Calculated properties

compound  system  theory  remark  result
bare W(110) slab  H2 adsorbed on a full inhibitor layer of trimethylamine (bound by NMe3 → C3H8N* + ½ H2; 3.4 per nm²), slab cell with a surface area of 1.48 nm²  r2SCAN+rVV10  -  minimum distance between hydrogen atoms of the molecule and surface hydrogen atoms 2.47 Å; adsorbate net charge from Bader analysis -0.01 e
GaN(0001) slab in which three of every four top gallium atoms carry OH and the fourth carries H2O  bis(ethylcyclopentadienyl)ruthenium adsorbed, slab cell with a surface area of 1.05 nm²  r2SCAN+rVV10  the polar slab has an unscreened field; the slab has a lower form  minimum distance between hydrogen atoms of the molecule and surface hydrogen atoms 2.07 Å; adsorbate net charge from Bader analysis 0.02 e
Si(100)-(2×1), with one H on each dimer atom, carrying the product of Mo(PhEt)2 → Mo(PhEt)* + PhEt (with further changes of bonds)  H2 adsorbed, slab cell with a surface area of 1.18 nm²  r2SCAN+rVV10  the precursor's own reaction is doubtful  minimum distance between hydrogen atoms of the molecule and surface hydrogen atoms 2.35 Å
AlN(0001), with NH2 on three in four of the top Al atoms and NH3 on the rest, carrying the product of Ru(C6H6)(chd) → Ru(C6H6)* + chd  H2 adsorbed, slab cell with a surface area of 1.00 nm²  r2SCAN+rVV10  its electronic state is in doubt; the polar slab has an unscreened field; the precursor's own reaction is doubtful; the reference surface relaxed to a lower form  minimum distance between hydrogen atoms of the molecule and surface hydrogen atoms 2.33 Å; adsorbate net charge from Bader analysis 0.00 e
amorphous HfO2 surface bearing 6.7 OH groups per nm²  tetrakis(dimethylamido)hafnium adsorbed on a full inhibitor layer of pinacolborane (bound by HBpin + H* → BC6H12O2* + H2; 3.3 per nm²), less one molecule per cell,, slab cell with a surface area of 1.19 nm²  r2SCAN+rVV10  one patch of a glass that a learned potential made  minimum distance between hydrogen atoms of the molecule and surface hydrogen atoms 2.12 Å; vertical distance of the precursor's Hf above the undisturbed layer's highest heavy atom -0.1 Å; adsorbate net charge from Bader analysis 0.01 e
β-Si3N4(0001) with 6.0 OH and 6.0 NH per nm², carrying the product of O-H* + Mo(C6H6)2 → O-Mo(C6H6)(C6H6·H)*  H2 adsorbed, slab cell with a surface area of 1.50 nm²  r2SCAN+rVV10  the slab has a lower form  minimum distance between hydrogen atoms of the molecule and surface hydrogen atoms 2.45 Å; adsorbate net charge from Bader analysis 0.00 e
amorphous Ta2O5 with 4.7 OH per nm², carrying the product of O-H* + Mo(NMe2)4 → O-Mo(NMe2)3* + HNMe2 (with further changes of bonds)  H2 adsorbed, slab cell with a surface area of 1.27 nm²  r2SCAN+rVV10  one patch of a glass that a learned potential made; the precursor's own reaction is doubtful; the slab has a lower form  minimum distance between hydrogen atoms of the molecule and surface hydrogen atoms 2.10 Å; adsorbate net charge from Bader analysis 0.01 e
bare Co(0001) slab  H2 adsorbed on a full inhibitor layer of 3-hexyne (bound by hexyne → C6H9* + ½ H2; 3.4 per nm²), slab cell with a surface area of 1.47 nm²  r2SCAN+rVV10  -  minimum distance between hydrogen atoms of the molecule and surface hydrogen atoms 2.65 Å; adsorbate net charge from Bader analysis 0.00 e
bare Ru(0001) slab  H2O adsorbed on a full inhibitor layer of 1-hexyne (bound by BuCCH → C6H9* + ½ H2; 6.3 per nm²), slab cell with a surface area of 1.57 nm²  r2SCAN+rVV10  -  minimum distance between hydrogen atoms of the molecule and surface hydrogen atoms 2.04 Å; adsorbate net charge from Bader analysis -0.01 e
bare Mo(110) slab  H2 adsorbed on a full inhibitor layer of C6H6 (bound by C6H6 → C6H5* + ½ H2; 2.6 per nm²), slab cell with a surface area of 1.54 nm²  r2SCAN+rVV10  -  minimum distance between hydrogen atoms of the molecule and surface hydrogen atoms 2.37 Å; adsorbate net charge from Bader analysis -0.01 e
wurtzite CoO(0001) with 5.7 bridging OH per nm² (a model of native cobalt oxide)  tetrakis(dimethylamido)hafnium adsorbed on a full inhibitor layer of bis(dimethylamino)dimethylsilane (bound by SiMe2(NMe2)2 + H* → SiC4H12N* + C2H7N; 2.8 per nm²), less one molecule per cell,, slab cell with a surface area of 1.40 nm²  r2SCAN+rVV10  -  minimum distance between hydrogen atoms of the molecule and surface hydrogen atoms 2.01 Å; vertical distance of the precursor's Hf above the undisturbed layer's highest heavy atom 2.0 Å; adsorbate net charge from Bader analysis 0.00 e
NH-covered TiN(111) with one group on every site that the next nitrogen layer would occupy  tricarbonyl(trimethylenemethane)ruthenium adsorbed, slab cell with a surface area of 0.93 nm²  r2SCAN+rVV10  -  minimum distance between hydrogen atoms of the molecule and surface hydrogen atoms 2.03 Å; adsorbate net charge from Bader analysis -0.02 e
methylated amorphous SiO2 (a model of SiOCH), with 2.8 Si-CH3 and 1.4 OH per nm², carrying the product of O-H* + Mo(cht)(CO)3 → O-Mo(CO)3(cht·H)*  H2 adsorbed, slab cell with a surface area of 1.45 nm²  r2SCAN+rVV10  one patch of a glass that a learned potential made; the precursor's own reaction is doubtful; the slab may have a lower form  minimum distance between hydrogen atoms of the molecule and surface hydrogen atoms 2.37 Å; adsorbate net charge from Bader analysis 0.00 e